{"formula": "Mg2PtO4", "sg": "Imma", "xc": "the Wannier-Mott model (on r2SCAN's masses and permittivity)", "excitonic binding energy EB from the Mott–Wannier model [eV]": 0.298, "exciton radius in the hydrogenic Wannier-Mott model [Å]": 5.7}
{"formula": "pentaniobium trisilicide", "sg": "I4/mcm", "xc": "r2SCAN meta-GGA", "ratio of the second-largest to the largest principal plasma energy": 0.95, "fraction of incident solar radiation absorbed by a flat surface [%]": 43, "visible light transmission (VLT) at 10 nm film thickness [%]": 24.8, "LSPR quality factor −ε′/ε″ (λ = 555 nm)": 0.00, "reflectance at 555 nm [%]": 50, "reflectance contrast between polarisations at 555 nm [points]": 0}
{"formula": "ThCu6Al6", "sg": "Immm", "xc": "r2SCAN, for the best-conducting or the mean polarisation", "lowest plasmon energy for the most conductive or the average polarisation [eV]": 15.79}
{"formula": "YRh2Si2", "sg": "I4/mmm", "xc": "r2SCAN meta-GGA", "formation enthalpy [eV atom⁻¹]": -1.19}
{"formula": "ScNi6Ge4", "sg": "R-3m", "xc": "r2SCAN, quasi-harmonic to first order", "r2SCAN-calculated average linear thermal expansivity at T = 300 K [×10⁻⁶ K⁻¹]": 16.2, "mean linear CTE (300–1000 K, r2SCAN) [×10⁻⁶ K⁻¹]": 17.0, "mode-averaged Grüneisen parameter at 300 K calculated with the r²SCAN functional": 2.50, "(∂P/∂T)_V at 300 K (r2SCAN) [MPa/K]": 7.78}
{"formula": "Ba2HfO4", "sg": "I4/mmm", "xc": "r2SCAN0", "remark": "without LO-TO splitting", "highest-frequency Γ mode without LO–TO splitting [cm⁻¹]": 563}
{"formula": "Zn3SeS2", "sg": "Cc", "xc": "G0W0@r2SCAN", "theoretical G0W0 band gap used for the scissor correction of the spectrum [eV]": 3.37, "theoretical G0W0 band gap [eV]": 3.37}
{"formula": "(112)-oriented Zr5N2 surface", "sg": "C2/c", "xc": "r2SCAN meta-GGA", "work function Φ [eV]": 3.75}
{"formula": "(10-13)-oriented Ta3N surface", "sg": "P6_322", "xc": "r2SCAN meta-GGA", "work function Φ [eV]": 4.05}
{"formula": "In4PbBi3", "sg": "I4/mcm", "xc": "r2SCAN+rVV10", "shear modulus of elasticity [GPa]": 12, "tensile modulus [GPa]": 33}
{"formula": "La2Si3O9", "sg": "P6_3/m", "xc": "r2SCAN with the gap of HSE06, with independent particles", "k (film, λ = 193 nm)": 0.03, "optical constant n of the film at a wavelength of 193 nm": 1.98}
{"formula": "SrBi2Te4", "sg": "R-3m", "xc": "AMSET without the carriers' screening of phonons (r2SCAN's bands fitted to HSE06's, with spin-orbit coupling)", "relative contribution of polar optical phonons to electron scattering in the pure crystal at 600 K [%]": 96, "ratio of the maximum n-type power factor along the best axis to the worst-axis power factor at the same carrier concentration (AMSET, 600 K)": 27.9, "peak n-type thermoelectric power factor S²σ at 600 K along the most favorable axis, from AMSET [μW/(cm K²)]": 4.7, "electrical conductivity at an electron concentration of 10¹⁹ cm⁻³ and 600 K (AMSET) [S/cm]": 58, "electron drift mobility μ computed using AMSET at a carrier density of 10¹⁹ cm⁻³ and 600 K [cm²/(V s)]": 36}
{"formula": "Sc3Ni2", "sg": "R-3", "xc": "r2SCAN meta-GGA", "magnetic moment [μB/atom]": 0.00}
{"formula": "(0001)-oriented DyCd2 surface", "sg": "P6/mmm", "xc": "r2SCAN meta-GGA", "γ_surf [J m⁻²]": 1.08}
{"formula": "Sr2GdCu3O7", "sg": "Pmmm", "xc": "r2SCAN+U", "calculated density [g/cm^3]": 6.41, "energy relative to competing phases [meV atom⁻¹]": 34, "total DOS at the Fermi energy [per eV per atom]": 0.18}
{"formula": "(010)-oriented MgSiAsP surface", "sg": "Cc", "xc": "r2SCAN meta-GGA", "γ_surf [J m⁻²]": 0.81}
{"formula": "Na2VO3", "sg": "Pnma", "xc": "r2SCAN meta-GGA", "bulk modulus [GPa]": 72}
{"formula": "Ag2CdSiSeS3", "sg": "Cm", "xc": "HSE06+D3", "formation enthalpy [eV atom⁻¹]": -0.51}
{"formula": "gallium(III) iodate", "sg": "P6_3", "xc": "r2SCAN meta-GGA", "electronic dielectric constant": 3.84, "lowest zone-center optical phonon frequency [cm⁻¹]": 70, "top of the phonon spectrum at Γ with the LO–TO correction applied [cm⁻¹]": 843, "average frequency ω_avg of the polar lattice vibrations [cm⁻¹]": 261}
{"formula": "ordered Mg0.5Zn0.5S", "sg": "Pmn2_1", "xc": "Boltzmann equation in r2SCAN+rVV10", "wave-like tunneling fraction of the lattice thermal conductivity at 300 K from the Boltzmann transport equation with r2SCAN [%]": 1.00, "κL anisotropy (max/min) at 300 K from the r²SCAN phonon BTE": 1.39, "r2SCAN BTE phonon thermal conductivity κph in the direction of poorest heat conduction at 300 K [W/m-K]": 12.55, "r2SCAN Boltzmann-equation mean phonon linewidth relative to frequency at 300 K [%]": 1.10, "average lattice thermal conductivity at 300 K (r2SCAN+rVV10) [W/m-K]": 15.0}
{"formula": "(12-1)-oriented AsSe2 surface", "sg": "P2_1", "xc": "r2SCAN+rVV10", "γ_surf [J m⁻²]": 0.25}
{"formula": "CaCu9Cd2", "sg": "P4/mbm", "xc": "r2SCAN meta-GGA", "bulk modulus [GPa]": 111}
{"formula": "Mn6Sn2CN", "sg": "P4/mmm", "xc": "r2SCAN meta-GGA", "bulk modulus [GPa]": 99}
{"formula": "ScGaO3", "sg": "R-3", "case": "(01-15) surface", "xc": "r2SCAN meta-GGA", "γ_surf [J m⁻²]": 1.39}